formula	symmetry	case	method	result
tetragonal Ni7VGe2	I4/mmm	at 2 gigapascals	AM05	electronic density of states near the Fermi level (within about 0.2 eV) 0.421 states/eV per atom
hexagonal AgCu7	P-6m2	(10-10) plane strained biaxially by +0.75%	DFT (r2SCAN)	electronic density of states near the Fermi level (within about 0.2 eV) 0.329 states/eV per atom; ΔE vs. the undeformed cell 0.742 meV atom⁻¹; mean biaxial stress (tension positive) 1.322 GPa